Calculated properties

DD-RSH-CAM predicts that substitutional Cu on the Nb site (Cu(Nb)) in ferroelectric LN has a r_min(Cu–O), charge state q = +4 of 1.85 Å, an off-center displacement of Cu (charge state +4) of 0.78 Å, a r_min(Cu–O), charge state q = +3 of 1.86 Å, an off-center displacement of Cu (charge state +3) of 0.74 Å, a r_min(Cu–O), charge state q = +1 of 1.94 Å and an off-center displacement of Cu (charge state +1) of 0.56 Å.
HSE predicts that substitutional Cu on the Al site (Cu(Al)) in rhombohedral lanthanum aluminum oxide (R-3c) (remark: this charge state isn't settled) has a r_min(Cu–O), charge state q = -1 of 1.97 Å, an off-center displacement of Cu (charge state -1) of 0.00 Å, a r_min(Cu–O), charge state q = -2 of 2.08 Å and an off-center displacement of Cu (charge state -2) of 0.01 Å.